Computed values

Formula & Space group & System & Functional & Computed E_gap [eV] \\
\hline
FeHfBa2O6 & Fm-3m & - & HSE06 hybrid DFT & 0.0 \\
Ni2Y2Si & Immm & - & HSE06 hybrid DFT & 0.0 \\
ordered In0.5Ga0.5S0.5Se0.5 & R3m & (0001) biaxial strain, ε = -2% & HSE06+D3(BJ) & 1.9 \\
WLuSr2O6 & C2/m & [100]–[010] shear strain: +4.5% & r2SCAN meta-GGA & 0.0 \\
ZnW6Si & Pm-3 & - & HSE06 hybrid DFT & 0.0 \\
ordered Ta1.75Nb0.25Pt & I4mm & - & optB88-vdW & 0.0 \\
ordered Al0.25Sc0.25In0.5N & P2/m & - & HSE06 hybrid DFT & 2.0 \\
C2H2O4 & P21/c & at 3 GPa & GW (G0W0@HSE06) & 7.1 \\